Simulation summary

| Formula | System | Method | Remark | Loss of infrared intensity per cell, expressed as that of a single line of equal height [km/mol] |
|---|---|---|---|---|
| β-Si3N4(0001) surface terminated with 6.0 NH2 and 6.0 NH per nm² | loss peak (mostly the antisymmetric N-H stretch of weakly hydrogen-bonded NH2 bonded to Hf and Si) in the infrared difference spectrum (after less before, reacting groups only, field normal to the surface, 20 cm-1 line width) of the step N-H* + N-HfCl3* → (N)2HfCl2* + HCl (earlier: HfCl4 binds at N-H and loses Cl as HCl), lateral cell size 1.5 nm² | r2SCAN+rVV10 | not checked against measurements; the product may have lower forms | 9.4 |
| α-cristobalite SiO2(101) slab bearing 4.9 single silanols (≡Si-OH) per square nanometer of surface | loss peak (mostly the O-H stretch of weakly hydrogen-bonded OH bonded to Si; the 3rd highest in wavenumber of 3 such) in the infrared difference spectrum (after less before, reacting groups only, field normal to the surface, 20 cm-1 line width) of the step O-MoOCl3* + H2O → O-MoOCl2(OH)* + HCl (earlier: MoOCl4 binds at O-H and loses Cl as HCl), lateral cell size 1.6 nm² | r2SCAN+rVV10 | not checked against measurements; the product may have lower forms | 14 |
| dimerized Si(100) slab (2×1 reconstruction, one terminal H per dimer atom) | loss peak (mostly the Si-H stretch of SiH bonded to three Si) in the infrared difference spectrum (after less before, reacting groups only, field normal to the surface, 20 cm-1 line width) of the step Si-H* + Hf(MeCp)2Me(OMe) → Si-Hf(MeCp)2(OMe)* + CH4, lateral cell size 1.2 nm² | r2SCAN+rVV10 | not checked against measurements; the product may have lower forms | 85 |
| a-InGaZnO4 surface at a coverage of 6.9 OH/nm² | loss peak (mostly the O-H stretch of weakly hydrogen-bonded OH bonded to Ga and In) in the infrared difference spectrum (after less before, reacting groups only, field normal to the surface, 20 cm-1 line width) of the step O-Si(SiCl3)Cl2* + H2O → O-Si(SiCl3)Cl(OH)* + HCl (earlier: Si2Cl6 binds at O-H and loses Cl as HCl; SiCl3 = trichlorosilyl), lateral cell size 1.2 nm² | r2SCAN+rVV10 | not checked against measurements; one small patch, and a learned potential made the glass; the product may have lower forms | 30 |